{"compound": "scheelite-type ScVO4", "space_group": "I41/a", "system": "+1.5% biaxial strain in the (001) plane", "method": "vdW-DF2", "E(ε) − E(0) [meV/atom]": 4.137, "average in-plane stress (tensile positive) [GPa]": 3.804}
{"compound": "Hg4Se3Te", "space_group": "R3m", "system": "+2.4% biaxial strain in the (11-20) plane, other dimensions held", "method": "PET-MAD-S 1.6 (machine-learned potential)", "E(ε) − E(0) [meV/atom]": 10.57, "average in-plane stress (tensile positive) [GPa]": 2.138}
{"compound": "monoclinic PtSeSO8", "space_group": "Cm", "system": "-0.8% biaxial strain in the (010) plane", "method": "PET-OMat-S+D3(BJ) (machine-learned potential)", "E(ε) − E(0) [meV/atom]": 0.304, "average in-plane stress (tensile positive) [GPa]": -0.409}
{"compound": "orthorhombic zinc germanium dinitride", "system": "+1% uniaxial strain along [100]", "method": "r²SCAN", "E(ε) − E(0) [meV/atom]": 0.973, "uniaxial tensile stress (negative in compression) [GPa]": 2.754}
{"compound": "2H-carborundum", "system": "+0.75% biaxial strain in the (11-20) plane", "method": "GFN1-xTB (tight binding)", "E(ε) − E(0) [meV/atom]": 1.803, "average in-plane stress (tensile positive) [GPa]": 3.388}
{"compound": "zinc-blende CdS", "space_group": "F-43m", "system": "+1% biaxial strain in the (110) plane, other dimensions held", "method": "r2SCAN-L", "E(ε) − E(0) [meV/atom]": 1.608, "average in-plane stress (tensile positive) [GPa]": 1.276}
{"compound": "tetragonal BeZnSe2", "space_group": "I-42d", "system": "+4.5% shear strain between [110] and [001]", "method": "r2SCAN+D3(BJ)", "E(ε) − E(0) [meV/atom]": 6.763, "σ_shear [GPa]": 2.477}
{"compound": "hexagonal SnNi2Sb", "space_group": "P-6m2", "system": "+2.4% biaxial strain in the (0001) plane, other dimensions held", "method": "MACE-MPA-0 (machine-learned potential)", "E(ε) − E(0) [meV/atom]": 14.90, "average in-plane stress (tensile positive) [GPa]": 5.282}
{"compound": "monoclinic HPbSeCl", "space_group": "C2/m", "system": "-1.5% biaxial strain in the (001) plane", "method": "rVV10", "E(ε) − E(0) [meV/atom]": 0.301, "average in-plane stress (tensile positive) [GPa]": -0.146}
{"compound": "Li2O", "space_group": "P42/mnm", "system": "+1.5% uniaxial strain along [100], other dimensions held", "method": "vdW-DF-C09", "E(ε) − E(0) [meV/atom]": 0.548, "uniaxial tensile stress (negative in compression) [GPa]": 1.140}
{"compound": "rhombohedral AlFe4VSi2", "space_group": "R-3m", "system": "-0.75% biaxial strain in the (10-10) plane", "method": "SevenNet-l3i5 (machine-learned potential)", "E(ε) − E(0) [meV/atom]": 1.370, "average in-plane stress (tensile positive) [GPa]": -2.642}
{"compound": "hexagonal calcium zinc oxysulfide", "space_group": "P63mc", "system": "-1.5% uniaxial strain along [11-20]", "method": "LDA", "E(ε) − E(0) [meV/atom]": 1.284, "uniaxial tensile stress (negative in compression) [GPa]": -1.675}
{"compound": "cubic InCu4Mn", "space_group": "F-43m", "system": "+3% uniaxial strain along [110], other dimensions held", "method": "PET-OMat-S (machine-learned potential)", "E(ε) − E(0) [meV/atom]": 5.892, "uniaxial tensile stress (negative in compression) [GPa]": 4.275}
{"compound": "wurtzite AlP", "space_group": "P63mc", "system": "-1.6% biaxial strain in the (0001) plane", "method": "r²SCAN", "E(ε) − E(0) [meV/atom]": 6.934, "average in-plane stress (tensile positive) [GPa]": -3.466}
{"compound": "orthorhombic WBa2O5", "space_group": "Pnma", "system": "+1.2% uniaxial strain along [100]", "method": "r²SCAN", "E(ε) − E(0) [meV/atom]": 0.709, "uniaxial tensile stress (negative in compression) [GPa]": 1.200}
{"compound": "rhombohedral AgLuSSe", "space_group": "R-3m", "system": "+3% biaxial strain in the (11-20) plane", "method": "PBEsol", "E(ε) − E(0) [meV/atom]": 7.361, "average in-plane stress (tensile positive) [GPa]": 1.766}
{"compound": "monoclinic TlCaSbBr2Cl4", "space_group": "C2", "system": "+3% uniaxial strain along [001]", "method": "MACE-MPA-0 (machine-learned potential)", "E(ε) − E(0) [meV/atom]": 1.003, "uniaxial tensile stress (negative in compression) [GPa]": 0.296}
{"compound": "rhombohedral Zn2ScSbO6", "space_group": "R3", "system": "+2.4% uniaxial strain along [0001]", "method": "PBEsol", "E(ε) − E(0) [meV/atom]": 3.741, "uniaxial tensile stress (negative in compression) [GPa]": 4.551}
{"compound": "A15 PtV3", "system": "+2.4% biaxial strain in the (001) plane", "method": "MEAM (force field)", "E(ε) − E(0) [meV/atom]": 14.71, "average in-plane stress (tensile positive) [GPa]": 6.732}
{"compound": "trigonal GaIn2N3", "space_group": "P-3m1", "system": "-1.5% uniaxial strain along [0001]", "method": "PET-OMat-S+D3(BJ) (machine-learned potential)", "E(ε) − E(0) [meV/atom]": 2.963, "uniaxial tensile stress (negative in compression) [GPa]": -5.367}
{"compound": "orthorhombic ordered W0.25Mo0.75Te2", "space_group": "Imm2", "system": "+3% biaxial strain in the (010) plane, other dimensions held", "method": "rVV10", "E(ε) − E(0) [meV/atom]": 20.35, "average in-plane stress (tensile positive) [GPa]": 3.842}
{"compound": "Al3NP2", "space_group": "P3m1", "system": "-3% biaxial strain in the (0001) plane, other dimensions held", "method": "PET-OMat-S+D3(BJ) (machine-learned potential)", "E(ε) − E(0) [meV/atom]": 21.98, "average in-plane stress (tensile positive) [GPa]": -7.399}
{"compound": "trigonal zinc silicon nitride", "space_group": "P3m1", "system": "+0.75% uniaxial strain along [11-20]", "method": "r²SCAN", "E(ε) − E(0) [meV/atom]": 0.479, "uniaxial tensile stress (negative in compression) [GPa]": 2.091}
{"compound": "ZrMo2O8", "space_group": "C2/c", "system": "+2% uniaxial strain along [100]", "method": "r²SCAN", "E(ε) − E(0) [meV/atom]": 1.509, "uniaxial tensile stress (negative in compression) [GPa]": 1.882}